Calculated properties

an isolated pair of neutral B and Re atoms, lowest electronic state found, relative to the separate atoms | scalar-relativistic PBE0 (remark: not checked against measurements) | interaction potential at an internuclear distance of 0.5 Å 582.7 eV | interaction potential at an internuclear distance of 0.6 Å 326.0 eV
NH adsorbed on amorphous SiO2 with 4.1 OH per nm², coverage 0.69 per nm², intact | rev-vdW-DF2//r2SCAN+rVV10 (remark: the same calculation in r2SCAN+rVV10 missed its lab check; one small patch, and a learned potential made the glass; the surface is metastable, as it has a lower form; at best metastable, as a reacted form is lower in r2SCAN+rVV10) | energy of adsorption, negative when adsorption is favorable -0.35 eV
Al-terminated θ-CuAl2(110) / 4 atomic planes of bcc Ta(110) / Al-terminated θ-CuAl2(110) junction, listed from the bottom up, matched at 4:10:4 surface cells, strained by up to 1.8%, each crystal's close-packed rows turned from the last one's by 3° then 3° | r2SCAN (remark: an idealized interface; a layer is distorted or partly rebuilt; a lower structure may exist) | interlayer spacing (between the Ta and the upper CuAl2) 1.86 Å | shortest Ta–Al bond length across the Ta/top CuAl2 interface 2.59 angstrom | shortest Ta–Cu bond length across the Ta/top CuAl2 interface 2.79 angstrom
gas-phase reaction CH3CHNH → CH3CHN + H | a collision-limit estimate on ωB97M(2)//PBE0-D3(BJ) with Lindemann falloff (remark: not checked against measurements) | log10 of the upper-bound first-order rate constant (s⁻¹) at 300 °C under 100 Pa of N2 -17.5
clean Si0.75Ge0.25(001)-(2×1), coherently strained to the Si lattice constant (−1.0%), reaction BH3(g) → BH2* + H* (dissociative adsorption; BH2 goes to the Ge atom and H to the Si atom) at the two atoms of one dimer (bare Si and bare Ge), 2.36 nm² cell | rev-vdW-DF2//r2SCAN+rVV10 (remark: r2SCAN+rVV10 missed its lab check on barriers; one random arrangement of the alloy) | E_a (relative to the adsorbed state) 0.14 eV | transition-state energy relative to the separated reactants -1.44 eV
2H-WS2, Fe on the W site | r2SCAN+rVV10 with HSE06 band edges (remark: less sure for a partly filled d or f shell; a charge may not be stable; this method missed its lab check) | (+/0) CTL above the VBM 0.10 eV | (+/0) CTL below the CBM 1.48 eV | (−/2−) CTL above the VBM 1.35 eV | (−/2−) CTL below the CBM 0.23 eV | (2−/3−) CTL above the VBM 1.54 eV | (2−/3−) CTL below the CBM 0.04 eV
Si2N2O (Cmc21), Cl migration by the interstitial mechanism, path: the lowest for long-range travel along one line, charge -1 | HSE06 (remark: not checked against measurements) | lowest principal value of the migration dipole tensor, P_saddle − ⟨P_ground⟩ with the ground state averaged over its orientations (positive when it dilates the lattice) -4.9 eV | middle eigenvalue of ΔP = P_saddle − ⟨P_ground state⟩, with ⟨ ⟩ the average over orientations (positive for lattice expansion) 3.0 eV | ΔP_max, largest principal elastic dipole of the transition state after subtracting the orientation-averaged ground-state dipole (positive for dilatation of the crystal) 6.1 eV
the gas-phase reaction Ru(acac)2 → Ru(acac) + acac, acac: acetylacetonato | a collision-limit estimate on r2SCAN-D4//PBE0-D3(BJ) (remark: not checked against measurements; a ground state's spin is unsure) | log10(k∞,max/s⁻¹) at 200 °C -29.9 | log10(k∞,max/s⁻¹) at 300 °C -21.0 | log10(k∞,max/s⁻¹) at 400 °C -14.8
an N dangling bond (backed by two Si) near the interface of nitrided SiO2 on Si0.75Ge0.25(110) strained to Si, 0.2 Å into the Si0.75Ge0.25 from interface 2 | HSE06 (remark: one site in one model; one charge is only metastable; the defect moves or rebonds away from this site; this method failed its lab check on Si and SiC) | (0/-1) charge transition level above the VBM of Si0.75Ge0.25 1.11 eV | thermodynamic transition level (0/-1), energy below the conduction band edge of Si0.75Ge0.25 -0.21 eV | (0/-1) charge transition level above the VBM of amorphous SiO2 5.01 eV | conduction band minimum of amorphous SiO2 minus the (0/-1) charge transition level 2.46 eV
perovskite-phase SrTiO3 with 1 bismuth and 1 lithium co-substituted for strontium in every 4 formula units, lowest arrangement found, stress-free, space group Pm, pseudocubic axes a ≤ b ≤ c | LDA (remark: the same calculation in PBEsol on the r2SCAN+rVV10 structure missed its lab check) | optical dielectric constant along the a axis 6.43 | ε_∞ along b 6.35 | high-frequency dielectric constant along c 6.17
B1 NbC, (111) top surface, current along [10-1], single crystal with fully diffuse surfaces | r2SCAN + a Boltzmann size-effect model (remark: not checked against measurements; its bulk resistivity comes from a calculation that missed its lab check) | film resistivity ρ at t = 5 nm, T = 295 K 32.7 μΩ cm | film resistivity ρ at t = 10 nm, T = 295 K 28.3 μΩ cm | film resistivity ρ at t = 20 nm, T = 295 K 26.3 μΩ cm
amorphous Ta2O5 with 4.7 OH per nm², reaction Hf(NMe2)4 → HfC8H24N4(H2)* (in which the surface's O-H bond parts, with what it took from the surface in brackets; Hf(NMe2)4 = tetrakis(dimethylamido)hafnium) at a full inhibitor layer of trimethoxy(propyl)silane (bound by Si(nPr)(OMe)3 + H* → SiC5H13O2* + CH4O; 1.6 per nm²), 1.27 nm² cell | optB88-vdW//r2SCAN+rVV10 (remark: not checked against measurements; one patch of a glass that a learned potential made; the slab has a lower form; the top may be a constrained point on the way into the layer) | transition-state energy relative to the separated reactants -0.24 eV
polar orthorhombic (Pca21) ZrO2 with Sb on 12.5% of the cation sites and compensating vacancies on 3.12% of the O sites, stress-free, one quasi-random Zr28Sb4O62 cell, uniform polarization reversal through the tetragonal structure | HSE06 on r2SCAN+rVV10 geometries | calculated E_gap (at the transition state) 3.3 eV
Al (Fm-3m, #225), Ti_Al-O_i pair, 108-site supercell, 2.04 Å apart, sharing 3 host neighbours, O beside 3 Al | PBEsol on rescaled r2SCAN geometries (remark: not checked against measurements; takes r2SCAN's k-mesh correction, which is too large for this functional; the interaction reaches far, so further shells and periodic images may matter) | binding energy E_b (positive values indicate an attractive interaction) -0.141 eV
gas-phase electron-impact dissociative ionization e + TaOCl2 → TaCl2⁺ + O + 2e | PBE0-D3(BJ)//ωB97X-D3(BJ) (remark: not checked against measurements) | thermochemical threshold E_th(0 K) 15.66 eV
vanadium boride (V3B4) (Immm, #71), (110) top surface, current in that plane and perpendicular to [1-10], single crystal with fully diffuse surfaces | r2SCAN + a Boltzmann size-effect model (remark: not checked against measurements; its bulk resistivity comes from a calculation that missed its lab check) | electrical resistivity at T = 295 K for a square cross-section interconnect line with 5 nm width 28.9 μΩ cm | electrical resistivity at T = 295 K for a square cross-section interconnect line with 10 nm width 19.6 μΩ cm | electrical resistivity at T = 295 K for a square cross-section interconnect line with 20 nm width 14.8 μΩ cm